Relaxed structures from a DFT study of AlI adsorbed on Al-terminated NiAl(100)

They can include metastable forms and reference structures, such as a clean host or a free molecule. Learned potentials proposed many of the starting structures, and made any amorphous part.

A slab (Al49INi36), relaxed in rev-vdW-DF2 with the first 48 atoms held:
86
Lattice="10.3862 0 0 -3.9947 9.5872 0 0 0 25" pbc="T T F"
Al 1.997 0.4 6
Al 5.992 1.198 6
Al -0.399 1.997 6
Al 3.595 2.796 6
Al 7.59 3.595 6
Al 1.198 4.394 6
Al 5.193 5.193 6
Al -1.198 5.992 6
Al 2.796 6.791 6
Al 6.791 7.59 6
Al 0.399 8.389 6
Al 4.394 9.188 6
Ni 0 0 7.44
Ni 3.995 0.799 7.44
Ni 7.989 1.598 7.44
Ni 1.598 2.397 7.44
Ni 5.593 3.196 7.44
Ni -0.799 3.995 7.44
Ni 3.196 4.794 7.44
Ni 7.19 5.593 7.44
Ni 0.799 6.392 7.44
Ni 4.794 7.19 7.44
Ni -1.598 7.989 7.44
Ni 2.397 8.788 7.44
Al 1.997 0.4 8.881
Al 5.992 1.198 8.881
Al -0.399 1.997 8.881
Al 3.595 2.796 8.881
Al 7.59 3.595 8.881
Al 1.198 4.394 8.881
Al 5.193 5.193 8.881
Al -1.198 5.992 8.881
Al 2.796 6.791 8.881
Al 6.791 7.59 8.881
Al 0.399 8.389 8.881
Al 4.394 9.188 8.881
Ni 0 0 10.321
Ni 3.995 0.799 10.321
Ni 7.989 1.598 10.321
Ni 1.598 2.397 10.321
Ni 5.593 3.196 10.321
Ni -0.799 3.995 10.321
Ni 3.196 4.794 10.321
Ni 7.19 5.593 10.321
Ni 0.799 6.392 10.321
Ni 4.794 7.19 10.321
Ni -1.598 7.989 10.321
Ni 2.397 8.788 10.321
Al 2 0.417 11.766
Al 6.009 1.171 11.766
Al -0.375 1.999 11.796
Al 3.563 2.802 11.766
Al 7.622 3.59 11.766
Al 1.174 4.393 11.796
Al 5.176 5.221 11.766
Al -1.202 5.974 11.766
Al 2.788 6.814 11.796
Al 6.776 7.58 11.766
Al 0.415 8.399 11.766
Al 4.402 9.165 11.796
Ni 5.593 3.196 13.025
Ni 4.015 0.83 13.193
Ni 7.99 1.598 13.215
Ni 3.195 4.794 13.214
Ni 7.17 5.562 13.193
Ni 0.737 6.433 13.234
Ni -1.598 7.989 13.186
Ni -3.933 9.546 13.234
Ni 1.642 2.425 13.357
Ni -0.844 3.967 13.357
Ni 4.785 7.139 13.357
Ni 2.405 8.84 13.357
Al 2.046 0.385 14.611
Al -0.399 1.944 14.625
Al 1.197 4.447 14.625
Al -1.248 6.007 14.611
Al 2.747 6.771 14.625
Al 6.824 7.55 14.611
Al 0.366 8.429 14.611
Al 4.443 9.207 14.625
Al 5.98 1.275 14.704
Al 3.67 2.815 14.704
Al 7.514 3.577 14.705
Al 5.204 5.117 14.704
Al 5.591 3.196 16.513
I 5.576 3.202 19.035

A slab (Al49INi36), relaxed in rev-vdW-DF2 with the first 48 atoms held:
86
Lattice="10.3862 0 0 -3.9947 9.5872 0 0 0 25" pbc="T T F"
Al 1.997 0.4 6
Al 5.992 1.198 6
Al -0.399 1.997 6
Al 3.595 2.796 6
Al 7.59 3.595 6
Al 1.198 4.394 6
Al 5.193 5.193 6
Al -1.198 5.992 6
Al 2.796 6.791 6
Al 6.791 7.59 6
Al 0.399 8.389 6
Al 4.394 9.188 6
Ni 0 0 7.44
Ni 3.995 0.799 7.44
Ni 7.989 1.598 7.44
Ni 1.598 2.397 7.44
Ni 5.593 3.196 7.44
Ni -0.799 3.995 7.44
Ni 3.196 4.794 7.44
Ni 7.19 5.593 7.44
Ni 0.799 6.392 7.44
Ni 4.794 7.19 7.44
Ni -1.598 7.989 7.44
Ni 2.397 8.788 7.44
Al 1.997 0.4 8.881
Al 5.992 1.198 8.881
Al -0.399 1.997 8.881
Al 3.595 2.796 8.881
Al 7.59 3.595 8.881
Al 1.198 4.394 8.881
Al 5.193 5.193 8.881
Al -1.198 5.992 8.881
Al 2.796 6.791 8.881
Al 6.791 7.59 8.881
Al 0.399 8.389 8.881
Al 4.394 9.188 8.881
Ni 0 0 10.321
Ni 3.995 0.799 10.321
Ni 7.989 1.598 10.321
Ni 1.598 2.397 10.321
Ni 5.593 3.196 10.321
Ni -0.799 3.995 10.321
Ni 3.196 4.794 10.321
Ni 7.19 5.593 10.321
Ni 0.799 6.392 10.321
Ni 4.794 7.19 10.321
Ni -1.598 7.989 10.321
Ni 2.397 8.788 10.321
Al -0.398 2.001 11.75
Al 2.009 0.412 11.764
Al 5.992 1.186 11.78
Al 3.602 2.783 11.786
Al 7.595 3.587 11.775
Al 1.199 4.399 11.752
Al 5.205 5.189 11.759
Al -1.2 6.003 11.761
Al 2.784 6.802 11.78
Al 6.783 7.582 11.757
Al 0.397 8.405 11.784
Al 4.382 9.176 11.758
Ni 8.021 1.559 13.208
Ni 1.585 2.418 13.23
Ni 5.582 3.206 13.242
Ni 3.223 4.797 13.18
Ni 7.215 5.59 13.233
Ni 0.785 6.389 13.237
Ni 4.769 7.164 13.215
Ni -1.646 8.03 13.226
Ni 6.391 9.576 13.184
Ni 4.008 0.814 13.321
Ni -0.775 4.011 13.258
Ni 2.391 8.769 13.315
Al 1.964 0.428 14.608
Al 6.037 1.221 14.62
Al -0.395 1.973 14.584
Al 7.614 3.566 14.609
Al 1.2 4.402 14.611
Al 5.28 5.208 14.646
Al -1.214 6.028 14.602
Al 6.761 7.604 14.604
Al 0.362 8.367 14.617
Al 4.424 9.167 14.61
Al 3.598 2.799 14.71
Al 2.798 6.79 14.709
Al 3.332 4.825 16.381
I 0.777 4.32 17.383

A slab (Al49INi36), relaxed in rev-vdW-DF2 with the first 48 atoms held:
86
Lattice="10.3862 0 0 -3.9947 9.5872 0 0 0 25" pbc="T T F"
Al 1.997 0.4 6
Al 5.992 1.198 6
Al -0.399 1.997 6
Al 3.595 2.796 6
Al 7.59 3.595 6
Al 1.198 4.394 6
Al 5.193 5.193 6
Al -1.198 5.992 6
Al 2.796 6.791 6
Al 6.791 7.59 6
Al 0.399 8.389 6
Al 4.394 9.188 6
Ni 0 0 7.44
Ni 3.995 0.799 7.44
Ni 7.989 1.598 7.44
Ni 1.598 2.397 7.44
Ni 5.593 3.196 7.44
Ni -0.799 3.995 7.44
Ni 3.196 4.794 7.44
Ni 7.19 5.593 7.44
Ni 0.799 6.392 7.44
Ni 4.794 7.19 7.44
Ni -1.598 7.989 7.44
Ni 2.397 8.788 7.44
Al 1.997 0.4 8.881
Al 5.992 1.198 8.881
Al -0.399 1.997 8.881
Al 3.595 2.796 8.881
Al 7.59 3.595 8.881
Al 1.198 4.394 8.881
Al 5.193 5.193 8.881
Al -1.198 5.992 8.881
Al 2.796 6.791 8.881
Al 6.791 7.59 8.881
Al 0.399 8.389 8.881
Al 4.394 9.188 8.881
Ni 0 0 10.321
Ni 3.995 0.799 10.321
Ni 7.989 1.598 10.321
Ni 1.598 2.397 10.321
Ni 5.593 3.196 10.321
Ni -0.799 3.995 10.321
Ni 3.196 4.794 10.321
Ni 7.19 5.593 10.321
Ni 0.799 6.392 10.321
Ni 4.794 7.19 10.321
Ni -1.598 7.989 10.321
Ni 2.397 8.788 10.321
Al 2.005 0.377 11.797
Al 5.995 1.216 11.766
Al -0.383 1.97 11.766
Al 3.619 2.798 11.797
Al 7.558 3.6 11.767
Al 1.23 4.389 11.766
Al 5.168 5.191 11.796
Al -1.216 6.02 11.767
Al 2.794 6.773 11.767
Al 6.784 7.614 11.796
Al 0.385 8.379 11.766
Al 4.41 9.197 11.767
Ni -0.799 3.995 13.027
Ni 4.057 0.757 13.233
Ni 8.009 1.627 13.195
Ni 1.596 2.398 13.215
Ni 7.188 5.594 13.215
Ni 0.78 6.362 13.195
Ni 4.734 7.23 13.235
Ni 2.398 8.787 13.184
Ni 0.008 0.053 13.358
Ni 5.636 3.222 13.357
Ni 3.15 4.766 13.358
Ni -1.605 7.939 13.357
Al 2.047 0.42 14.625
Al 6.041 1.181 14.612
Al 3.595 2.742 14.625
Al 5.192 5.244 14.626
Al 2.748 6.807 14.612
Al 6.743 7.571 14.625
Al 0.434 8.35 14.612
Al 4.361 9.226 14.612
Al -0.413 2.074 14.704
Al 7.664 3.615 14.703
Al 1.123 4.377 14.704
Al -1.188 5.916 14.703
Al -0.8 3.995 16.513
I -0.792 3.991 19.035
